First-principles data

We ran ωB97X-D3(BJ) on the gas-phase reaction Ru(C2H5)Cp(CO) + Si(OH)(CH3)(OSiH3)2 → RuH(OSi(CH3)(OSiH3)2)(C2H5)Cp(CO) (second reactant: a molecular model of a silanol beside a methyl; surface modeled: a low-k organosilicate) and found that its Hirshfeld charge on the Ru in the first reactant is 0.29 e, its H-O distance (reacting bond in the second reactant) is 0.96 Å and its H-O Mayer bond order (reacting bond in the second reactant) is 0.93.
When the gas-phase oxidative addition Ru(C2H5)Cp(CO) + CH3OH → RuH(C2H5)(CH3O)Cp(CO) is calculated with ωB97X-D3(BJ), the Hirshfeld charge on the Ru in the first reactant is 0.29 e, the O-H distance (reacting bond in the second reactant) is 0.96 Å, the O-H Mayer bond order (reacting bond in the second reactant) is 0.98 and the Hirshfeld charge on the O in the second reactant is -0.26 e.
We ran ωB97X-D3(BJ) on the bimolecular gas-phase addition step SiH₄ + RuO₄ → RuH(O)₃(SiH₃O) and found that its Hirshfeld charge on the Ru in the first reactant is 1.07 e, its Si-H distance (reacting bond in the second reactant) is 1.48 Å, its Si-H Mayer bond order (reacting bond in the second reactant) is 0.96 and its Hirshfeld charge on the Si in the second reactant is 0.29 e.
When the gas-phase oxidative addition Ru(C2H5)Cp(CO) + H2O → RuH(C2H5)Cp(OH)(CO) is calculated with ωB97X-D3(BJ), the Hirshfeld charge on the Ru in the first reactant is 0.29 e, the O-H distance (reacting bond in the second reactant) is 0.96 Å, the O-H Mayer bond order (reacting bond in the second reactant) is 1.00 and the Hirshfeld charge on the O in the second reactant is -0.33 e.
We ran ωB97X-D3(BJ) on the gas-phase reaction RuO4 + SiH3NHSiH3 → RuO3(N(SiH3)2)(OH) (second reactant: a molecular model of an imide bridge; surface modeled: silicon nitride) and found that its Hirshfeld charge on the Ru in the first reactant is 1.07 e, its H-N distance (reacting bond in the second reactant) is 1.01 Å and its H-N Mayer bond order (reacting bond in the second reactant) is 0.91.
We ran ωB97X-D3(BJ) on the bimolecular gas-phase addition step BH₃ + RuO₄ → RuH(O)₃(BH₂O) and found that its Hirshfeld charge on the Ru in the first reactant is 1.07 e, its B-H distance (reacting bond in the second reactant) is 1.20 Å, its B-H Mayer bond order (reacting bond in the second reactant) is 0.98 and its Hirshfeld charge on the B in the second reactant is 0.18 e.
When the gas-phase oxidative addition Ru(PhEt) + CH3OH → RuH(CH3O)(PhEt) (PhEt: ethylbenzene) is calculated with ωB97X-V, the Hirshfeld charge on the Ru in the first reactant is 0.20 e.
We ran ωB97X-D3(BJ) on the gas-phase oxidative addition Ru(CO)4 + CH3OH → RuH(CH3O)(CO)4 and found that its Hirshfeld charge on the Ru in the first reactant is 0.13 e, its O-H distance (reacting bond in the second reactant) is 0.96 Å, its O-H Mayer bond order (reacting bond in the second reactant) is 0.98 and its Hirshfeld charge on the O in the second reactant is -0.26 e.
When the vapor-phase oxidative addition (OA) step Ru(CO)₄ + H₂O → RuH(OH)(CO)₄ is calculated with ωB97X-D3(BJ), the Hirshfeld charge on the Ru in the first reactant is 0.13 e, the O-H distance (reacting bond in the second reactant) is 0.96 Å, the O-H Mayer bond order (reacting bond in the second reactant) is 1.00 and the Hirshfeld charge on the O in the second reactant is -0.33 e.
We ran ωB97X-D3(BJ) on the gas-phase reaction Ru(C2H5)Cp(CO) + SiH(OSiH3)3 → RuH(Si(OSiH3)3)(C2H5)Cp(CO) (second reactant: a molecular model of a hydride; surface modeled: silica) and found that its Hirshfeld charge on the Ru in the first reactant is 0.29 e, its H-Si distance (reacting bond in the second reactant) is 1.47 Å and its H-Si Mayer bond order (reacting bond in the second reactant) is 0.97.
When the gas-phase reaction Ru(chd)(CO)2 + Si(OH)(OSiH3)3 → RuH(OSi(OSiH3)3)(chd)(CO)2 (second reactant: a molecular model of a lone silanol; surface modeled: silica; chd: 1,3-cyclohexadiene) is calculated with ωB97X-D3(BJ), the Hirshfeld charge on the Ru in the first reactant is 0.30 e, the H-O distance (reacting bond in the second reactant) is 0.96 Å and the H-O Mayer bond order (reacting bond in the second reactant) is 0.93.
We ran ωB97X-D3(BJ) on the gas-phase reaction Ru(dmbd)(CO)2 + cyclo[NHSiH2NHSiH2] → RuH(cyclo[NSiH2NHSiH2])(dmbd)(CO)2 (second reactant: a molecular model of a silazane ring of two Si; surface modeled: silicon nitride; dmbd: 2,3-dimethylbutadiene) and found that its Hirshfeld charge on the Ru in the first reactant is 0.30 e.
When the gas-phase reaction RuO4 + cyclo[NHSiH2NHSiH2] → RuO3(cyclo[NSiH2NHSiH2])(OH) (second reactant: a molecular model of a silazane ring of two Si; surface modeled: silicon nitride) is calculated with ωB97X-D3(BJ), the Hirshfeld charge on the Ru in the first reactant is 1.07 e.